When a Cl atom (bonded to Zr; one of 4 alike) of intact adsorbed ZrCl4 on AlN(10-10) fully covered with Al-NH2 and N-H groups (one NH2 per top Al, one H per top N) (adsorption density 1.08 nm⁻²) is calculated with r2SCAN+rVV10, the bond distance R(Cl–Zr) is 2.38 Å and the height above the topmost non-hydrogen atom of the adsorbate-free surface is 3.2 Å. We ran r2SCAN+rVV10 on a Cl atom (bonded to Zr of the surface) of reacted SiMe3Cl (split into C3H9Si (on O) and Cl (on Zr)) on fluorinated (001) surface of monoclinic ZrO2 with a bridging F coverage of 7.5 nm⁻² (adsorption density 0.93 nm⁻²) (remark: other products may be lower) and found that its adsorbate–substrate bond distance d(Cl–Zr) is 2.45 Å and its height above the topmost non-hydrogen atom of the adsorbate-free surface is 1.2 Å.